Computed values

crystal; symmetry; theory; result; measured
CuPdSr2As2; P-6m2; HSE06; frequency of the lowest Γ-point optical mode (negative values denote imaginary frequencies) 69.03 1/cm; -
1T-GeTe2; P-3m1; r2SCAN+rVV10; calculated electronic band gap 0.00 eV; GeTe2 (phase not stated): optical gap 0.82 eV (film, annealed at 100 °C, partly crystallised, Tauc plot)